Simulation summary

CoAl(110)–SrO-terminated SrTiO$_3$(001) (cubic perovskite structure) interface / r²SCAN+rVV10 with HSE06 band edges / electron injection barrier: 1.13 eV
NiSi$_2$(111) (Fm$\bar{3}$m)/SiO$_2$(101) (I$\bar{4}$2d) interface / r²SCAN+rVV10 with HSE06 band edges (remark: this method failed a lab check: a barrier's change between two metals on one substrate) / electron injection barrier: 3.32 eV / hole injection barrier: 4.50 eV
YNi$_2$(111) (Fd$\bar{3}$m)/SrCl$_2$(111) (Fm$\bar{3}$m) interface / r²SCAN+rVV10 with HSE06 band edges (remark: this method failed a lab check: a barrier's change between two metals on one substrate) / electron injection barrier: 1.51 eV / hole injection barrier: 5.14 eV
Co$_2$FeAl(110) (Fm$\bar{3}$m)/MgAl$_2$O$_4$(110) (Fd$\bar{3}$m) interface / r²SCAN+rVV10 with HSE06 band edges (remark: this method failed a lab check: a barrier's change between two metals on one substrate) / electron injection barrier: 3.34 eV / hole injection barrier: 3.93 eV
Dy deposited on BP(110) / r²SCAN with HSE06 band edges (remark: this method failed a lab check: a barrier's change between two contacts on one III–V crystal; this method failed a lab check: a barrier's change between two nitrides or other such compounds on Si or Ge; 4f levels left out) / electron injection barrier: 1.28 eV / hole injection barrier: 0.665 eV
P-6m2 WN(10-10) on Fm-3m Li3Sb(100) / r²SCAN+rVV10 with HSE06 band edges (remark: this method failed a lab check: a barrier's change between two metals on one substrate) / electron injection barrier: 1.04 eV / hole injection barrier: -0.00838 eV
La$_2$BiO$_2$(103) (I4/mmm)/KTaO$_3$(110) (Pm$\bar{3}$m) interface / r²SCAN+rVV10 with HSE06 band edges (remark: this method failed a lab check: a barrier's change between two metals on one substrate) / electron injection barrier: -0.194 eV / hole injection barrier: 3.62 eV
monolayer α-In2Se3 (octahedral In down) on TaS2 / r²SCAN+rVV10 with HSE06 band edges (remark: this method failed a lab check: a barrier's change between two contacts, against spectra) / electron injection barrier: 0.656 eV / hole injection barrier: 0.882 eV
Pnnm CuSe2(010) on F-43m ZnS(100) / r²SCAN+rVV10 with HSE06 band edges (remark: this method failed a lab check: a barrier's change between two metals on one substrate) / electron injection barrier: 2.87 eV / hole injection barrier: 0.536 eV
α-FeSi$_2$ deposited on Ge(110) / r²SCAN with HSE06 band edges / electron injection barrier: 0.582 eV / hole injection barrier: 0.0708 eV
Al(110) (Fm$\bar{3}$m)/MgGeN$_2$(010) (Pna2$_1$) interface, fit 2 / r²SCAN+rVV10 with HSE06 band edges (remark: this method failed a lab check: a barrier's change between two metals on one substrate) / electron injection barrier: 1.33 eV / hole injection barrier: 2.84 eV
PdCoO$_2$(01$\bar{1}$2) (R$\bar{3}$m)/CuAlO$_2$(01$\bar{1}$2) (R$\bar{3}$m) interface / r²SCAN+rVV10 with HSE06 band edges (remark: this method failed a lab check: a barrier's change between two metals on one substrate) / electron injection barrier: 2.16 eV / hole injection barrier: 1.34 eV
La(001)–YOF(0001) (rhombohedral oxyfluoride structure) interface / r²SCAN+rVV10 with HSE06 band edges / electron injection barrier: 1.46 eV
1L-phosphorene/RhTe$_2$ / r²SCAN+rVV10 with HSE06 band edges (remark: this method failed a lab check: a barrier's change between two contacts, against spectra) / electron injection barrier: 1.09 eV / hole injection barrier: 0.431 eV
monolayer MoTe2 on Re(0001) / r²SCAN+rVV10 with HSE06 band edges (remark: this method failed a lab check: a barrier's change between two contacts, against spectra) / electron injection barrier: 0.590 eV / hole injection barrier: 0.786 eV
1L-phosphorene/W(111) / r²SCAN+rVV10 with HSE06 band edges (remark: the sheet didn't stay whole; this method failed a lab check: a barrier's change between two contacts, against spectra) / electron injection barrier: 0.844 eV / hole injection barrier: 0.673 eV